Calculated properties

aqueous cleavage of the Si-O bond of Si(CH3)3-OH (a cluster model of a low-k organosilicate) by OH⁻, associative pathway, 3 additional explicit waters, etchant concentration 1 mol/L
functional: LC-ωPBE-D3(BJ)/SMD//B3LYP-D4
remark: this method missed its lab check
ΔG‡ at 25 °C (maximum rise in G from the reactants or any prior minimum): 84.6 kJ mol⁻¹
log₁₀(k_TST/s⁻¹) per bond (25 °C, [etchant] = 1 M): -2.0

reaction of the OH⁻ anion with Zn(OH)(H2O)2–TeH (model compound for ZnTe) that cleaves the Zn–Te linkage in water, 3 additional explicit water molecules, 1 M etchant, hydrolysis
functional: ωB97M-V/C-PCM//B3LYP-D4
remark: this method missed its lab check; the metal has fewer neighbors than in many solids, so may react far more easily than its film; the metal may hold too few waters; ωB97M-V's barriers on metals are below measured ones
ΔG‡ at 25 °C (maximum rise in G from the reactants or any prior minimum): 45.0 kJ mol⁻¹
log₁₀(k_TST/s⁻¹) per bond (25 °C, [etchant] = 1 M): 4.9

neutral hydrolysis in water of the Si–C linkage in SiF3–C2H5 (cluster model of a low-k film as made or after plasma exposure), +3 explicit H2O, pure H2O, associative, not the lowest path found
functional: ωB97M-V/SMD//B3LYP-D4
remark: this method missed its lab check
ΔG‡ at 25 °C (maximum rise in G from the reactants or any prior minimum): 148.5 kJ mol⁻¹

silicon nitride wet-etch step in which aqueous HF with HCl breaks the Si-N bond of the model cluster Si(NH2)(OH)2-NH2, 3 additional explicit waters, 1 M preassociated etchant, second alternative path, associative mechanism
functional: PBE0-D3(BJ)/SMD//B3LYP-D4
remark: this method missed its lab check; ωB97M-V's Si-N barriers are far below those from measured etch rates
ΔG‡ at 25 °C (maximum rise in G from the reactants or any prior minimum): 51.8 kJ mol⁻¹

the aqueous cleavage of the Si-H bond of SiH(CH3)2-H (a cluster model of hydrogen-rich SiC or SiCO) by water, 3 further explicit waters, in pure water, direct path with no adduct
functional: DLPNO-CCSD(T)/CBS//B3LYP-D4 plus ωB97M-V/SMD solvation
remark: this method missed its lab check
ΔG‡ at 25 °C (maximum rise in G from the reactants or any prior minimum): 164.2 kJ mol⁻¹
log10 of the reaction rate per bond in 1/s from the Eyring equation for pure water at 25 °C: -16.0

the aqueous oxidation of the Si-H bond of Si(OH)3-H by H2O2 with HF, 3 further explicit waters, etchant at 1 mol/L, its parts already together, multistep oxidation
functional: LC-ωPBE-D3(BJ)/SMD//B3LYP-D4
remark: this method missed its lab check
ΔG‡ at 25 °C (maximum rise in G from the reactants or any prior minimum): 133.8 kJ mol⁻¹
common logarithm of the transition-state theory (TST) rate per bond per second with 1 molar pre-associated etchant at 25 °C: -10.7

Si-O bond breaking by F⁻(aq) in SiO2 modeled as a Si(OSiH3)F2-OSiH3 cluster, plus 3 explicit H2O, etchant conc. 1 M, proceeding associatively on a path other than the lowest found
functional: ωB97M-V/C-PCM//B3LYP-D4
remark: this method missed its lab check
ΔG‡ at 25 °C (maximum rise in G from the reactants or any prior minimum): 58.6 kJ mol⁻¹

the aqueous cleavage of the Zr-O bond of Zr(OH)3-OZr(OH)3 (a cluster model of ZrO2) by acid hydrolysis with H3O⁺, no further explicit waters, etchant at 1 mol/L, hydrolysis
functional: ωB97M-V/SMD//B3LYP-D4
remark: this method missed its lab check; the metal has fewer neighbors than in many solids, so may react far more easily than its film; the metal may hold too few waters; with so few waters the barrier may be far off; ωB97M-V's barriers on metals are below measured ones; forms with a further bridge, which can be much lower, were left out
ΔG‡ at 25 °C (maximum rise in G from the reactants or any prior minimum): 61.1 kJ mol⁻¹
log₁₀(k_TST/s⁻¹) per bond (25 °C, [etchant] = 1 M): 2.1

reaction of the HF2⁻ anion with Ti(OH)F2–OTi(OH)3 (model compound for TiO2) that cleaves the Ti–O linkage in water, 1 M etchant, 3 more waters treated explicitly, bond from the metal to the incoming group forms first
functional: ωB97M-V/C-PCM//B3LYP-D4
remark: this method missed its lab check; the metal has fewer neighbors than in many solids, so may react far more easily than its film; the metal may hold too few waters; ωB97M-V's barriers on metals are below measured ones; forms with a further bridge, which can be much lower, were left out
ΔG‡ at 25 °C (maximum rise in G from the reactants or any prior minimum): 72.4 kJ mol⁻¹
log₁₀(k_TST/s⁻¹) per bond (25 °C, [etchant] = 1 M): 0.1

Si-Si bond cleavage in SiH2(OH)-SiH3 (a cluster model of silicon) by NH2O⁻ in aqueous solution, plus 3 explicit H2O, etchant conc. 1 M, proceeding associatively on a path other than the lowest found
functional: LC-ωPBE-D3(BJ)/SMD//B3LYP-D4
remark: this method missed its lab check
ΔG‡ at 25 °C (maximum rise in G from the reactants or any prior minimum): 47.7 kJ mol⁻¹

the aqueous cleavage of the B-O bond of B(OH)2-OSi(OH)3 (a cluster model of borosilicate glass) by H3PO4, 6 further explicit waters, etchant at 1 mol/L, associative path
functional: ωB97M-V/C-PCM//B3LYP-D4
remark: this method missed its lab check
ΔG‡ at 25 °C (maximum rise in G from the reactants or any prior minimum): 56.7 kJ mol⁻¹
log₁₀(k_TST/s⁻¹) per bond (25 °C, [etchant] = 1 M): 2.9

Si-Si bond cleavage in SiH(SiH3)2-SiH3 (a cluster model of silicon) by HF2⁻ in aqueous solution, A-type (associative) path, +1 explicit H2O, 1 M etchant
functional: r2SCAN-D4/SMD//B3LYP-D4
remark: this method missed its lab check; rough, as its top isn't a saddle; with so few waters the barrier may be far off
ΔG‡ at 25 °C (maximum rise in G from the reactants or any prior minimum): 121.8 kJ mol⁻¹
log₁₀(k_TST/s⁻¹) per bond (25 °C, [etchant] = 1 M): -8.6

aqueous cleavage of the Si-O bond of Si(OH)2-O in the ring Si(OH)2O(SiH2O)3 (a cluster model of SiO2) by HF with H3PO4, extra explicit H2O: 3, etchant: 1 mol/L, preassociated, mechanism: associative
functional: ωB97M-V/C-PCM//B3LYP-D4
remark: this method missed its lab check
ΔG‡ at 25 °C (maximum rise in G from the reactants or any prior minimum): 65.5 kJ mol⁻¹
common logarithm of the transition-state theory (TST) rate per bond per second with 1 molar pre-associated etchant at 25 °C: 1.3

the aqueous cleavage of the Si-Si bond of SiH(OSiH3)2-SiH3 (a cluster model of silicon's native oxide) by HF with H3O⁺, 3 further explicit waters, etchant at 1 mol/L, its parts already together, an alternative to the lowest path found, direct path with no adduct
functional: ωB97M-V/SMD//B3LYP-D4
remark: this method missed its lab check
ΔG‡ at 25 °C (maximum rise in G from the reactants or any prior minimum): 128.1 kJ mol⁻¹

HF2⁻-mediated Si–O bond breaking with NH4⁺ participation in the SiO2 model compound Si(OSiH3)2(OH)-OH in water, reactants plus 3 explicit H2O, preformed etchant complex conc. 1 M, associative mechanism, alt. to lowest path found
functional: ωB97M-V/C-PCM//B3LYP-D4
remark: this method missed its lab check
ΔG‡ at 25 °C (maximum rise in G from the reactants or any prior minimum): 67.3 kJ mol⁻¹

aqueous In-P scission with HF as the etching species (In(OH)2(H2O)-PH2 cluster for InP), 1 M etchant, 6 more waters treated explicitly, bond from the metal to the incoming group forms first
functional: LC-ωPBE-D3(BJ)/SMD//B3LYP-D4
remark: this method missed its lab check; the metal has fewer neighbors than in many solids, so may react far more easily than its film; the metal may hold too few waters; ωB97M-V's barriers on metals are below measured ones
free energy of activation ΔG_act (25 °C, max. rise from reactants or any prior minimum, even off-path): 75.1 kJ mol⁻¹
log₁₀(k_TST/s⁻¹) per bond (25 °C, [etchant] = 1 M): -0.4

the aqueous cleavage of the Si-O bond of SiF3-OSiH3 (a cluster model of SiO2) by F⁻, 3 further explicit waters, etchant at 1 mol/L, associative path
functional: r2SCAN-D4/SMD//B3LYP-D4
remark: this method missed its lab check
ΔG‡ at 25 °C (maximum rise in G from the reactants or any prior minimum): 26.5 kJ mol⁻¹
log₁₀(k_TST/s⁻¹) per bond (25 °C, [etchant] = 1 M): 8.2

Si nitride Si-N scission by H3PO4 (Si(NH2)2(OH)-NHSiH3 cluster, aqueous phase), plus 3 explicit H2O, etchant conc. 1 M, proceeding associatively on a path other than the lowest found
functional: ωB97M-V/SMD//B3LYP-D4
remark: this method missed its lab check; ωB97M-V's Si-N barriers are far below those from measured etch rates
ΔG‡ at 25 °C (maximum rise in G from the reactants or any prior minimum): 55.7 kJ mol⁻¹

the aqueous cleavage of the Ge-Ge bond of GeH3-GeH3 (a cluster model of germanium) by water (helped by H3PO4), 3 further explicit waters, etchant at 1 mol/L, an alternative to the lowest path found, direct path with no adduct
functional: LC-ωPBE-D3(BJ)/SMD//B3LYP-D4
remark: this method missed its lab check; ωB97M-V's barriers for Ge and SiGe are far above those from measured etch rates
ΔG‡ at 25 °C (maximum rise in G from the reactants or any prior minimum): 189.8 kJ mol⁻¹

aqueous cleavage of the In-O bond of In(OH)2(H2O)-OSn(OH)3 (a cluster model of an oxide of In, Ga, Zn or Sn, such as IGZO or ITO) by F⁻, 1 M etchant, 3 more waters treated explicitly, bond from the metal to the incoming group forms first
functional: ωB97M-V/C-PCM//B3LYP-D4
remark: this method missed its lab check; the metal has fewer neighbors than in many solids, so may react far more easily than its film; the metal may hold too few waters; ωB97M-V's barriers on metals are below measured ones; forms with a further bridge, which can be much lower, were left out
ΔG‡ at 25 °C (maximum rise in G from the reactants or any prior minimum): 38.7 kJ mol⁻¹
log₁₀(k_TST/s⁻¹) per bond (25 °C, [etchant] = 1 M): 6.0

solution-phase (water) cleavage of Ge-H in cluster Ge(SiH3)3-H representing SiGe, by H2O aided by H3PO4, direct reaction in 1 M etchant without forming an adduct, 3 extra explicit solvent waters
functional: PBE0-D3(BJ)/SMD//B3LYP-D4
remark: this method missed its lab check; ωB97M-V's barriers for Ge and SiGe are far above those from measured etch rates
ΔG‡ at 25 °C (maximum rise in G from the reactants or any prior minimum): 147.5 kJ mol⁻¹
log₁₀(k_TST/s⁻¹) per bond (25 °C, [etchant] = 1 M): -13.1

the aqueous cleavage of the Si-N bond of Si(NHSiH3)2(NH2)-NHSiH3 (a cluster model of silicon nitride) by F⁻ with NH4⁺, 3 further explicit waters, etchant at 1 mol/L, its parts already together, associative path
functional: LC-ωPBE-D3(BJ)/SMD//B3LYP-D4
remark: this method missed its lab check; probably overstates the barrier, as another protonated group would leave first; ωB97M-V's Si-N barriers are far below those from measured etch rates
ΔG‡ at 25 °C (maximum rise in G from the reactants or any prior minimum): 54.0 kJ mol⁻¹
common logarithm of the transition-state theory (TST) rate per bond per second with 1 molar pre-associated etchant at 25 °C: 3.3

aqueous Al-As scission with HF as the etching species (Al(OH)2(H2O)-AsH2 cluster for AlAs), 1 M etchant, 3 more waters treated explicitly, bond from the metal to the incoming group forms first
functional: ωB97M-V/C-PCM//B3LYP-D4
remark: this method missed its lab check; the metal has fewer neighbors than in many solids, so may react far more easily than its film; the metal may hold too few waters; ωB97M-V's barriers on metals are below measured ones
ΔG‡ at 25 °C (maximum rise in G from the reactants or any prior minimum): 57.3 kJ mol⁻¹
log₁₀(k_TST/s⁻¹) per bond (25 °C, [etchant] = 1 M): 2.8

reaction in which HO2⁻ in water oxidizes the silicon–silicon bond of the Si model cluster Si(OH)3-SiH2F, explicit solvation by 3 extra waters, 1 molar etchant, oxidation in more than one elementary step
functional: DLPNO-CCSD(T)/CBS//B3LYP-D4 plus ωB97M-V/SMD solvation
remark: this method missed its lab check
ΔG‡ at 25 °C (maximum rise in G from the reactants or any prior minimum): 22.7 kJ mol⁻¹
log₁₀(k_TST/s⁻¹) per bond (25 °C, [etchant] = 1 M): 8.8